First-principles data

| Formula | Symmetry | System | Method | Remark | Result |
|---|---|---|---|---|---|
| CrAs₂Se₆ | R3 | +1.6% isotropic strain within the (0001) plane | r2SCAN+rVV10 | - | mean density of states in a window of roughly ±0.2 eV centred on EF 0.560 states/eV per atom; spin polarisation near the Fermi level 79.07 %; maximum atom-resolved spin moment 2.924 μB; E(ε) − E(0) 2.472 meV/atom; avg. in-plane stress (+ = tension) 1.047 GPa |
| Ba2CuO3 | Immm | -0.8% biaxial strain in the (001) plane | DFT (LDA) | - | mean density of states in a window of roughly ±0.2 eV centred on EF 0.119 states/eV per atom |
| VCrMnGe | F-43m | -2.4% uniaxial strain along [110] | WC | doubtful | mean density of states in a window of roughly ±0.2 eV centred on EF 0.850 states/eV per atom; average vF 2.006 10⁵ m/s; μ_orb of the most magnetic element 0.012 μB |
| Al2Bi2Se5 | P-3m1 | - | DFT-HSE06 | - | mean density of states in a window of roughly ±0.2 eV centred on EF 0.254 states/eV per atom |
| TaWN | P4/nmm | - | DFT-HSE06 | - | mean density of states in a window of roughly ±0.2 eV centred on EF 0.189 states/eV per atom |
| MgSc₂Ge₂ | P4/mbm | - | DFT-PBEsol | - | mean density of states in a window of roughly ±0.2 eV centred on EF 0.347 states/eV per atom |
| Mn₃GeTe₄ | I4̄2m | using the Cu₃GeTe₄ cell parameters | r2SCAN+rVV10 | - | mean density of states in a window of roughly ±0.2 eV centred on EF 0.522 states/eV per atom; spin polarisation near the Fermi level -78.90 %; maximum atom-resolved spin moment 4.135 μB |
| C11b Ti₂Pd | - | +1% [001] uniaxial strain | v2-sregTM | - | mean density of states in a window of roughly ±0.2 eV centred on EF 0.652 states/eV per atom; average vF 4.093 10⁵ m/s |
| Sn₃Te₄ | R3̄m | under biaxial strain of +1.5% in the (0001) plane, other dimensions fixed | TM | - | mean density of states in a window of roughly ±0.2 eV centred on EF 0.213 states/eV per atom |
| Zr₂Co₃Ni | R3̄m | - | DFT-HSE06 | - | mean density of states in a window of roughly ±0.2 eV centred on EF 0.813 states/eV per atom |
| CdCu | P4/mmm | - | mBEEF | - | mean density of states in a window of roughly ±0.2 eV centred on EF 0.247 states/eV per atom; average vF 14.23 10⁵ m/s |
| Gd₂Pd₆In | P3̄m1 | - | DFT-PBEsol | doubtful | mean density of states in a window of roughly ±0.2 eV centred on EF 0.387 states/eV per atom |
| Pd₂Te₃ | R3̄m | - | vdW-DF3-opt1 | - | mean density of states in a window of roughly ±0.2 eV centred on EF 0.536 states/eV per atom |
| Hf2CAs | P63/mmc | on the lattice of Hf2CSb | vdW-DF-cx | - | mean density of states in a window of roughly ±0.2 eV centred on EF 0.538 states/eV per atom |
| 4H-Ag | P63/mmc | -1% uniaxial strain along [11-20] | OFR2 | - | mean density of states in a window of roughly ±0.2 eV centred on EF 0.270 states/eV per atom; average vF 13.83 10⁵ m/s; E(ε) − E(0) 0.371 meV/atom; longitudinal stress in uniaxial tension (+) or compression (−) -1.020 GPa |
| W₂Ru₅ | R3̄m | - | WC | - | mean density of states in a window of roughly ±0.2 eV centred on EF 1.140 states/eV per atom |
| In₂B₂As₃Bi | Fmm2 | - | WC | - | mean density of states in a window of roughly ±0.2 eV centred on EF 0.430 states/eV per atom |
| ZnSnBi₂ | Pmmn | - | optB88-vdW | - | mean density of states in a window of roughly ±0.2 eV centred on EF 0.486 states/eV per atom |
| TaRhPdZn | I-4m2 | - | DFT-r2SCAN | - | mean density of states in a window of roughly ±0.2 eV centred on EF 0.363 states/eV per atom; average vF 2.451 10⁵ m/s |
| Ti₆IrBi | Pm3̄ | pressure: 1.5 GPa | vdW-DF-cx | - | mean density of states in a window of roughly ±0.2 eV centred on EF 1.126 states/eV per atom |
| Mn4GaAl | Cmmm | - | SCAN | - | mean density of states in a window of roughly ±0.2 eV centred on EF 1.018 states/eV per atom |
| Ca₆Mg₂CN | P4/mmm | pressure: 1 GPa | BLYP | - | mean density of states in a window of roughly ±0.2 eV centred on EF 0.919 states/eV per atom |
| TiPbSe | P4/nmm | - | DFT-r2SCAN | - | mean density of states in a window of roughly ±0.2 eV centred on EF 0.592 states/eV per atom |
| Fe₂Pt₇ | P3̄1m | +1% [0001] uniaxial strain | MS2 | - | mean density of states in a window of roughly ±0.2 eV centred on EF 0.829 states/eV per atom; spin polarisation near the Fermi level -21.80 %; maximum atom-resolved spin moment 3.250 μB |